DFT results

Q: What does DFT-LDA give for O3 Pb1 Ti1 in P4mm (4 GPa)?
A: The calculated E_gap is 1.57 eV.

Q: What does GW (G0W0 from PBE) give for rhombohedral LaOF in R-3m?
A: The calculated minimum vertical band gap is 6.962 eV.

Q: What does r²SCAN give for Cl1 O4 Tl1 in F-43m?
A: The calculated E_gap is 5.31 eV.

Task: estimate the PET-OMAD-S (machine-learned potential) result for ordered Sc0.5In0.5N in P3m1.
Answer: formation energy -0.89 eV per atom

Task: estimate the r²SCAN result for Al4P3N in R3m.
Answer: reciprocal of the direction-averaged inverse hole effective mass 0.409 m0

Task: estimate the GGA-PBE result for BP in P-6m2.
Answer: density of states N(E) averaged over approximately EF ± 0.2 eV 0.292 states/eV per atom and mean carrier speed at the Fermi energy 14.54 10⁵ m/s

Task: estimate the GGA-PBEsol result for TiMoGe2 in P4mm (remark: without LO-TO splitting).
Answer: ω_max(Γ) 343 cm⁻¹

Task: estimate the r²SCAN result for ordered In0.5Al0.5N in R3m ((0001) plane strained biaxially by +0.8%).
Answer: cell volume per atom 13.1 Å³ per atom

Task: estimate the PBEsol on HSE06 bands + spin-orbit coupling result for In1 N1 ((0001) plane strained biaxially by +3.6%).
Answer: electron mobility (directional average, 300 K) 5221 cm² V⁻¹ s⁻¹, average in-plane electron mobility at 300 K (strain plane) 5720 cm² V⁻¹ s⁻¹, mobility of electrons along the normal to the strained plane at T = 300 K 4223 cm² V⁻¹ s⁻¹, orientation-averaged mobility of holes at 300 K 86.27 cm² V⁻¹ s⁻¹ and hole mobility μh normal to the plane of strain at 300 K 160.3 cm² V⁻¹ s⁻¹
In the lab, unstrained In1 N1 (P63mc) shows an electron mobility of 3100 cm²/(V s) (300 K, Hall mobility, relatively pure samples). In the lab, unstrained In1 N1 (wurtzite, P63mc) shows a hole mobility of 30 cm²/(V s) (300 K).

Task: estimate the PBE+D3(BJ) result for Mg1 O1 ((001) plane strained biaxially by -1.5%).
Answer: energy relative to the unstrained structure 4.992 meV/atom and mean biaxial stress (tension positive) -5.769 GPa

Task: estimate the GGA-PBEsol result for CsTiBr3 in P63/mmc.
Answer: density of states N(E) averaged over approximately EF ± 0.2 eV 0.586 states/eV per atom

Task: estimate the GGA-PBEsol result for Al1 B1 Ga2 N4 in P-42m.
Answer: CBM effective mass 0.29 m0